Simulation summary

At the MACE-MPA-0 (machine-learned potential) level, BaLaPd2P2 (space group C2/m) shows a volume of 23 Å³ per atom.